First-principles data

At the r2SCAN+rVV10 level, the etch step (*Ge)2(*GeH)Ge(SH) + HF(g) + HF(g) → (*Ge)2(*GeH)GeF + HF(g) + H2S(g) (HF replacing SH, with a second HF as the proton's relay) on Ge(100)-(2×1), with one SH and one H on each dimer, and every SH on the same side of the row (at a site where one Ge atom starts bonded to S at 2.26, Ge at 2.45, Ge at 2.46, Ge at 2.50 Å, 1.28 nm² cell) (remark: not checked against measurements) shows a coadsorption energy of the two molecules before reaction (negative = bound) of -1.04 eV.
According to r2SCAN+rVV10, Re_4 on clean MgO(100) (lowest-energy isomer identified, without surface reaction) (remark: this method missed its lab check) has a cluster binding energy per atom vs. separated adatoms on the surface (positive = bound) of 2.95 eV, an excess energy per atom relative to the bulk metal of 3.87 eV, a cluster binding energy per atom with respect to atoms in vacuum (> 0 if bound) of 4.09 eV and a dissociation energy into adsorbed 2-atom and 2-atom clusters of 5.05 eV.
At the HSE06 level, Y_Hf–Al_Hf in baddeleyite-type hafnium oxide (charge -1, spin 1/2, about C1 symmetry, nucleus: Hf with 7 O at 2.03 to 2.28 Å, 3.71 Å from the atom with the most spin) (remark: this charge is never the stable one) shows a ∫(ρ↑ − ρ↓) dV over the atom's Voronoi cell of 0.000 electrons and a d-projected spin magnetization within the atom's PAW sphere of -0.001 electrons.
According to HSE06 ΔSCF on r2SCAN geometries, an O atom (neighbours Zn at 1.94 Å (which has 4 O), Ga at 1.99 Å (4 O), In at 2.10 Å (4 O), Zn at 2.11 Å (5 O); 2.41 Å from the defect) at an O vacancy (charge +2; the missing O was bonded to 1 In, 1 Ga and 1 Zn; nearest metals Zn at 2.5 Å, In at 2.8 Å, Ga at 2.9 Å, Ga at 3.2 Å and Zn at 3.3 Å) in amorphous In-Ga-Zn-O (In:Ga:Zn = 1:2:1) (remark: not checked against measurements; a learned potential made the glass; without the cell's charged background, about 0.2 eV higher per unit of positive charge) has an E_B(O 1s) − ⟨E_B(O 1s, defect-free film)⟩ of 0.52 eV.
According to HSE06 ΔSCF on r2SCAN+rVV10 geometries, a Cl atom (in Cl3Hf; bonded to Hf, and to In of the surface; one of 2 alike) of reacted HfCl4 (split into Cl3Hf (on In and O) and Cl (on In)) on adsorbate-free In2O3(111) in the bixbyite structure (surface coverage 0.56 nm⁻²) (remark: not checked against measurements; other products may be lower) has a Cl 2p3/2 BE shift (reference: Cl attached to Hf in HfCl4 vapor) of -2.34 eV.
According to RPBE on r2SCAN geometries, interstitial Nb in ZrC (Fm-3m) (remark: not checked against measurements) has a Nb defect formation energy (reference: elemental bulk Nb) of 8.20 eV.
At the r2SCAN ΔSCF on r2SCAN+rVV10 geometries level, a surface Al atom (bonded to 3 N, and to C of the adsorbate; 1.8 Å below the adsorbate-free surface's top heavy atom) beside reacted ZnEt2 (split into C2H5Zn (on F) and C2H5 (on Al)) on AlN(0001), with three F for every four top Al atoms (coverage 1.00 per nm²) (remark: its lab check passed, but had no case like this; the slab has an unscreened polarization field; the slab's own field lowers the top's lines by roughly 0.55 eV against the substrate's; other products may be lower) shows an E_B(Al 2p3/2) − E_B(substrate Al 2p3/2) of 0.46 eV and an initial-state contribution to the Al 2p3/2 core-level shift relative to the substrate peak of 0.38 eV.
According to HSE06, a Ga vacancy with added 2 H near the interface of Al2O3 on GaN(0001) (3.4 Å into the GaN from interface 1, the Ga face, (0001), of GaN against Al2O3) (remark: one site in one model; this method missed its lab check) has a Fermi-contact term A_iso for N-14, atom of highest spin density, q = 0 of 33.7 MHz.
At the PBEsol on r2SCAN geometries level, substitutional In on the Ti site in amorphous Ru50Ti50 (averaged over the different sites) (remark: the same calculation in r2SCAN missed its lab check; a learned potential made the glass; only 1 site gave a value; sites were chosen for an easy hop of the host's atom) shows a vacancy-assisted diffusion activation energy measured from the Ti self-diffusion value (difference of migration barriers, less the binding to the vacancy) of 0.17 eV.
At the r2SCAN+rVV10 on rescaled rev-vdW-DF2 geometries level, atomic P on the stepped Rh(211) surface (1.4 P atoms/nm², most stable site) (remark: the same calculation in rev-vdW-DF2 missed its lab check on pure metals; the slab may have a lower magnetic state) shows an adsorption energy of P relative to gas-phase PH3 − 3/2 H2 (negative = exothermic) of -3.05 eV.
According to r2SCAN, scandium trialuminide (Pm-3m) (L12 structure, confined uniaxial strain perpendicular to (111), laterally clamped cell) has a strain energy at 1.2% tensile strain of 1.6 meV atom⁻¹, a strain energy at 3% tensile strain of 9.2 meV atom⁻¹, a strain energy at 6% tensile strain of 33.7 meV atom⁻¹, a strain energy at 9% tensile strain of 69.2 meV atom⁻¹, a strain energy at 12% tensile strain of 112.8 meV atom⁻¹ and a strain energy at 15% tensile strain of 161.6 meV atom⁻¹.
According to G0W0@ωB97X-D3(BJ)//ωB97X-D3(BJ), gaseous SF2Br (name: bromodifluorosulfur) (remark: not checked against measurements) has a binding energy of occupied level 7 counted down from the HOMO, degenerate levels counted once of 14.2 eV, a binding energy of occupied level 8 counted down from the HOMO, degenerate levels counted once of 14.8 eV, a binding energy of occupied level 9 counted down from the HOMO, degenerate levels counted once of 15.6 eV, a binding energy of occupied level 10 counted down from the HOMO, degenerate levels counted once of 15.9 eV, a binding energy of occupied level 11 counted down from the HOMO, degenerate levels counted once of 16.9 eV and a binding energy of occupied level 12 counted down from the HOMO, degenerate levels counted once of 18.5 eV.
According to r2SCAN+rVV10 with HSE06 band edges, the Ta_Mg defect in ordered Mg0.5Zn0.5Se (P-4m2) (ordered phase of the alloy) has a 0–0 transition energy for electron capture starting from charge state +2 of 1.64 eV, a d_FC (electron capture, initial charge state +2) of 0.31 eV, a ⟨ħω⟩ (e⁻ capture, initial q = +2) of 27 meV, a lower bound to the Huang-Rhys S factor for electron capture at a centre in charge state +2 of 11.6, a classical ΔE_b for nonradiative electron capture at charge +2 of 1.42 eV and a full width at half maximum of the emission band at room temperature for electron capture at charge +2 of 0.31 eV.
At the optB86b-vdW on r2SCAN geometries level, Li interstitial migration in hafnium diboride (P6/mmm) (remark: not checked against measurements) shows a migration energy in the (001) plane of 0.79 eV and a migration barrier in all three dimensions of 1.73 eV.
At the r2SCAN+rVV10 level, a gain peak (mostly the bend of OH bonded to Ga and In; the lower in wavenumber of 2 such) in the infrared difference spectrum (after less before, reacting groups only, field normal to the surface, 20 cm-1 line width) of the step O-H* + O-WF5* → (O)2WF4* + HF (earlier: WF6 binds at O-H and loses F as HF) on a-InGaZnO4 with 6.9 surface OH sites per nm² (lateral cell size 1.2 nm²) (remark: such values missed their lab check in r2SCAN+rVV10; one small patch, and a learned potential made the glass; the product may have lower forms) shows a harmonic vibrational wavenumber ν̃ of 1063 cm^-1.
At the r2SCAN level, the V_O defect in ceria (CeO2) (Fm-3m) (μ_tot(q = +2) = 0 μB, μ_tot(q = +1) = 1 μB) (remark: depends on the cell's size; such barriers missed their lab check, and real ones can be far lower) shows a classical e⁻ capture barrier (CCD curve crossing, q_initial = +2) of 0.02 eV and a Marcus electron-capture barrier, q = +2 of 0.02 eV.
At the r2SCAN+rVV10 level, the reaction Si-H* + Ge(OEt)4 → Si-Ge(OEt)3* + EtOH (ligand exchange on a hydrogen-ended surface) on H-terminated Si(100)-(2×1) with one H per dimer atom (periodic cell with a 1.18 nm² cross section) (remark: not checked against measurements) shows an E_ads before reaction (negative = bound) of -0.60 eV, a reaction energy from separated reactants to separated products of -0.38 eV, a reaction energy from separated reactants to separated products at the most favorable site found of -0.51 eV, a relative energy of the adsorbed product state before desorption (separated reactants = 0) of -1.01 eV and a desorption energy of the gas-phase product of 0.63 eV.
According to ωB97M-V/SMD//B3LYP-D4, the first transition state in the aqueous oxidation of the Si-P bond of SiH2(OH)-PH2 (a cluster model of phosphorus-doped silicon) by peracetic acid with HF (3 further explicit waters, etchant at 1 mol/L, its parts already together, multistep oxidation; at this point: Si-O forms and H transfer) has a bond order (Wiberg) of the Si–P linkage to the departing fragment of 0.96, a charge of the central Si in Knizia's intrinsic atomic orbital scheme of 0.98 e, a partial charge on the leaving phosphorus from intrinsic atomic orbital analysis of -0.17 e and a Si-O WBO (bond being formed) of 0.31.
According to harmonic transition-state theory on r2SCAN+rVV10//rev-vdW-DF2, the elementary step N2O(ad) → N2(ad) + O(ad) on acac-modified Ru(0001) (ligand density 2.5 nm⁻²) (1.59 nm² cell, acac: acetylacetonate) (remark: the same calculation in rev-vdW-DF2 missed its lab check on clean surfaces' barriers) has a log10 of the forward rate constant in s⁻¹ at 200 °C of 11.6, a log10 of the forward rate constant in s⁻¹ at 300 °C of 11.9, a log10 of the forward rate constant in s⁻¹ at 400 °C of 12.1, a log10 k_b (s⁻¹ per site, unit coverages) at 300 °C of -11.1 and a log10 of the reactive sticking probability at 300 °C, assuming no blocking by the layer of 0.0.
At the r2SCAN level, the In_Si defect in tantalum disilicide (P6222) (remark: not checked against measurements) shows a dissolution energy of In with elemental bulk In and Si as reference states of 1.87 eV.
At the rev-vdW-DF2 level, an ordered monolayer of the amine C10H6F17N (R-NH2 → RNH2*, R = 1H,1H,2H,2H-perfluorodecyl) on adsorbate-free Ni(111) surface (surface density 3.21 molecules per nm², 1 in each cell) (remark: this kind of calculation missed its lab check) shows a ML thickness (top atom of uncoated substrate to top atom of film, leaving out H) of 12.2 Å.
According to TASK on r2SCAN geometries, MgZnO2 (Pmc21) with 12.5% of the Mg sites occupied by In (2.6×10²¹ cm⁻³) (ordered alloy, neutral dopants in a periodic supercell, undoped r2SCAN lattice parameters, without SOC) (remark: not checked against measurements) has a Fermi level relative to the conduction band minimum of the undoped host at the same electron concentration with a jellium background of 1.511 eV.
According to binary-encounter-Bethe (BEB) theory on Hartree-Fock orbitals with an ωB97M-V threshold, gaseous MgPh2 (name: diphenylmagnesium) (remark: this method missed its lab check) has a peak value of the total electron ionisation cross-section Q_ion of 29.0 Å².
According to r2SCAN+rVV10, a free-standing (0001) film of 7 cation layers cut from wurtzite (P63mc) AlN (2×2 cell, with 3 × (OH⁻ added on the positive face and H⁺ added on the negative face), doped with 1 La for Al per 33 Å² cell, dopants in the outermost cation layer at the polarization's positive face) (remark: this method missed its lab check; includes a lasting rearrangement of the host) has a segregation energy E_seg relative to the centre of the film (negative if favourable) of -5.556 eV per La.
At the r2SCAN level, an O atom (bonded to 1 Ga and 2 Zn; 2.73 Å from the defect) at interstitial H (charge -1; as H on metal; nearest metals Zn at 1.6 Å, Zn at 1.7 Å, Zn at 2.5 Å, Zn at 3.0 Å and Ga at 3.0 Å) in Ga-Zn-O in the amorphous phase (Ga:Zn at. ratio 1:5) (remark: such values missed their lab check; a learned potential made the glass; usually not the lowest form at this charge; includes a lasting rearrangement of the glass) shows a ¹⁷O QCC (C_Q) of 4.72 MHz and a quadrupolar asymmetry parameter η_Q of 0.21.
At the LAK on r2SCAN geometries level, an O atom (bonded to 3 In and 1 Ga; 2.61 Å from the defect) at an O vacancy holding one H (charge +1; as H on metal; the missing O was bonded to 1 In, 2 Ga and 1 Zn; nearest metals Ga at 1.8 Å, Zn at 1.8 Å, In at 2.2 Å, Ga at 2.9 Å and In at 3.7 Å) in amorphous In-Ga-Zn-O (In:Ga:Zn = 2:1:1) (remark: such values missed their lab check; a learned potential made the glass; the sign means little, as η is near 1) shows a ¹⁷O QCC (C_Q) of 1.61 MHz.
At the DD-PBE0 level, interstitial O in amorphous In-Ga-Zn oxide (In:Ga:Zn = 4:1:1) (at a site where it rests at charge 0 as a peroxide ion, with O bonded to Zn at 2.08 Å, In at 2.16 Å, and O bonded to In at 2.18 Å, In at 2.31 Å, Zn at 2.36 Å) (remark: a learned potential made the glass; not checked against measurements, and a related check on crystals missed; a single hole may be bound too weakly; one site in one model) shows an E_c − ε(-2/-1) of 1.40 eV and an ε(-2/-1) − E_v of 1.56 eV.
At the LAK ΔSCF on r2SCAN geometries level, a hydroxyl's O at interstitial H (charge +1) in amorphous In-Ga-Zn-O (In:Ga:Zn = 3:2:1) (remark: a learned potential made the glass; some sites include a lasting rearrangement of the glass) shows an O 1s binding energy shift scatter (1σ, 32 sites) of 0.37 eV.
At the r2SCAN level, an O atom (bonded to 2 Ga and 1 Zn; 3.14 Å from the defect) at interstitial H (charge -1; as H on metal; nearest metals Ga at 1.6 Å, Ga at 1.7 Å, Ga at 2.8 Å, Ga at 3.0 Å and Ga at 3.1 Å) in amorphous Ga-Zn oxide (Ga:Zn = 5:1) (remark: such values missed their lab check; a learned potential made the glass; usually not the lowest form at this charge) shows a ¹⁷O QCC (C_Q) of 6.16 MHz and a quadrupolar asymmetry parameter η_Q of 0.23.
According to PBEsol, the Sn_n cluster (n = 6) adsorbed on a 1T-phase PtSe2 monolayer (no chemical reaction with the support) (remark: the same calculation in r2SCAN+rVV10 missed its lab check) has an E_upright/heaped − E_flat of -0.91 eV.
According to PBEsol on HSE06 geometries, the Tc_Ti defect in tetragonal strontium titanate (charge 0, spin 3/2, about C1 symmetry, nucleus: O with 1 Ti at 1.92 Å, 1 Tc at 1.99 Å and 3 Sr at 2.71 to 2.78 Å, 1.99 Å from the atom with the most spin, mean of 2 alike) (remark: some of the distortion may be the host's own) has an isotropic ¹⁷O hyperfine constant A_iso of 1.25 MHz, a ¹⁷O dipolar hyperfine coupling T (A∥ = a_iso + 2T) of 1.92 MHz, a ¹⁷O NQCC of -2.13 MHz and a ∫(ρ↑ − ρ↓) dV over the atom's Voronoi cell of 0.091 electrons.
At the HSE06 on r2SCAN geometries level, an O atom (bonded to 2 In and 2 Ga; 2.89 Å from the defect) at interstitial H (charge +1; as a hydroxyl; nearest metals Ga at 2.3 Å, In at 2.4 Å, In at 2.6 Å, Ga at 2.7 Å and In at 2.9 Å) in In-Ga-O in the amorphous phase (In:Ga at. ratio 1:2) (remark: such values missed their lab check; a learned potential made the glass) shows a ¹⁷O QCC (C_Q) of 2.26 MHz.